Ca3GeO (Pnma), Ga_Ca by a hydrogen-like model (on r²SCAN's band mass) (remark: a hydrogen-like estimate) → defect acceptor charge transition level (CTL) relative to E_V from the HSE06 hybrid functional 0.00 eV, min(E_T − E_V, E_C − E_T) for the deepest defect level in HSE06 0.00 eV
Ba3In2O6 (I4/mmm), neutral v_O, O-rich by r2SCAN meta-GGA → defect formation energy 3.78 eV
Ag2S3 (Fdd2), Ge_S by the study of a defect (r²SCAN+rVV10, against HSE06's band edges) → mid-gap defect formation energy in the most favourable chemical-potential limit 1.34 eV
Er2CI2 (P-3m1) by HSE06 hybrid DFT (remark: 4f levels left out) → calculated direct band gap 1.63 eV
Nb5W3(01-15) surface (R-3m) by r2SCAN meta-GGA → surface energy σ 2.84 J/m^2
MgZn4Te5 (P3m1), P_Te by r²SCAN+rVV10, against HSE06's band edges → acceptor transition level relative to the valence band maximum 0.41 eV, deepest defect transition level, from the nearer of the VBM and CBM 0.41 eV
Zr4BN3 (R-3m), (01-18) surface by r2SCAN meta-GGA → surface energy σ 1.49 J/m^2
sodium thiocyanate (Pnma) by HSE06 hybrid DFT → calculated energy gap 5.37 eV
TiSi2O6 (C2/c) by r2SCAN meta-GGA → heat of formation -3.10 eV atom⁻¹
tialite (aluminum titanate) by HSE06 with spin-orbit coupling where it matters, over all directions → effective mass of electrons 2.78 m_e
ilmenite NaBiO3 (R-3) by a fit to the RPA's screening (on r²SCAN's bands) → inverse screening length μ 1.29 Å⁻¹
Y3AsSe2 (Immm) by r²SCAN+rVV10 → density 5.78 g/cm3, energy relative to the most stable decomposition products -1 meV atom⁻¹, atomization energy per atom 5.61 eV atom⁻¹, density of states at the Fermi level 0.39 per eV per atom
Mn3Pd5(221) surface (Cmmm) by r2SCAN meta-GGA → vacuum work function 4.57 eV
MoPd7 (C2/m) by r2SCAN meta-GGA → incompressibility 204 GPa
MnCo4Sn6 (Cm) by r2SCAN meta-GGA (remark: the magnetic order is undecided) → largest atomic magnetic moment 4.27 μ_B, spontaneous magnetization 0.00 T, magnitude of the spin polarisation P at the Fermi energy 0.00 %, magnetic energy difference ΔE = E_other − E_FM (lowest-energy other order) -2 meV per magnetic atom
orthorhombic Ca3AsN by r²SCANh → calculated energy gap 1.79 eV